r²SCAN run on MgSnSi2O6 in C2/c finished: average QTAIM charge of Mg = 1.77 e, average QTAIM charge of Sn = 1.46 e, average QTAIM charge of Si = 3.34 e, average QTAIM charge of O = -1.65 e
r²SCAN run on lithium barium arsenide (Li4BaAs2) in R-3m finished: mh* (ab plane) = 0.49 mₑ, c-axis hole effective mass = 1.5 mₑ
r²SCAN run on intermetallic ScRu2Al in P4/mmm finished: magnitude of CQ(Ru) = 44.8 MHz, highest zero-field quadrupole resonance frequency of the Ru nuclei = 11.9 MHz, Vzz(Al) = 0.97 ×10²¹ V/m², quadrupole asymmetry parameter for aluminum = 0.00, magnitude of CQ(Al) = 3.45 MHz, highest zero-field quadrupole resonance frequency of the Al nuclei = 1.03 MHz
r²SCAN run on ordered Na0.5Li0.5HgF3 in R-3 finished: mh* (ab plane) = 6.8 mₑ, c-axis hole effective mass = 12 mₑ
r²SCAN run on calcium yttrium sulfide (Ca4Y3S8) in C2/m finished: minimum Y–S interatomic distance = 2.73 Å, minimum Ca–S interatomic distance = 2.77 Å
r²SCAN run on barium platinum germanide (BaPtGe2) in Cmcm finished: optical dielectric constant (real part, 633 nm) = 2.5, imaginary part of the dielectric constant at a wavelength of 633 nm = 12
r²SCAN run on TiNbFe4 in F-43m finished: normalized volume derivative of the magnetic moment, (V/M)(dM/dV) = 1.39, bulk modulus B = 159 GPa
r²SCAN shifted to the HSE06 gap + spin-orbit coupling run on ordered Sn0.8Ge0.2Te in I4 finished: zero-frequency electronic refractive index = 6.88, optical permittivity ε_opt = 47.4, refractive index at a wavelength of 589 nm = 3.56, static electronic birefringence = 1.125, double refraction for 589 nm light = 1.957, energy at which direct absorption first reaches 1 per micrometre = 0.40 eV
r²SCAN shifted to the HSE06 gap run on CaAu2(SO4)4 in C2/m finished: zero-frequency electronic refractive index = 1.82, optical permittivity ε_opt = 3.33, refractive index at a wavelength of 589 nm = 1.89, static electronic birefringence = 0.267, double refraction for 589 nm light = 0.330, constringence = 16
r²SCAN run on intermetallic CaIrPdSn2 in P4/nmm finished: density of states at the Fermi level with spin-orbit coupling = 0.50 per eV per atom
r²SCAN run on intermetallic Sr3Ag3Au8 in Immm finished: spectral reflectance R(λ) at 450 nm = 47 %, spectral reflectance R(λ) at 550 nm = 58 %, spectral reflectance R(λ) at 633 nm = 68 %, spectral reflectance R(λ) at 650 nm = 68 %
r²SCAN run on intermetallic Gd3Pt2In3 in P-62m finished: formation energy per atom = -0.9 eV/atom
r²SCAN+rVV10 run on Co2Se2ICl in Pmm2 finished: minimum Co–Cl interatomic distance = 2.31 Å, minimum Co–Se interatomic distance = 2.35 Å, minimum Co–I interatomic distance = 2.54 Å
r²SCAN run on In2AsSe in P4/mmm finished: elastic modulus c11 = 115 GPa, elastic modulus c12 = 49.2 GPa, elastic modulus c13 = 34.2 GPa, elastic modulus c33 = 139 GPa, elastic modulus c44 = 33.7 GPa, elastic modulus c66 = 43.7 GPa
r²SCAN run on magnesium hafnium ruthenium boride (MgHf2Ru5B2) in P4/mbm finished: magnitude of CQ(Hf) = 698 MHz, highest zero-field quadrupole resonance frequency of the Hf nuclei = 145 MHz, Vzz(B) = 0.25 ×10²¹ V/m², quadrupole asymmetry parameter for boron = 0.25, magnitude of CQ(B) = 0.249 MHz, highest zero-field quadrupole resonance frequency of the B nuclei = 0.126 MHz
r²SCAN run on CaAuGa in P-6m2 finished: minimum Au–Ga interatomic distance = 2.60 Å, minimum Ca–Au interatomic distance = 3.20 Å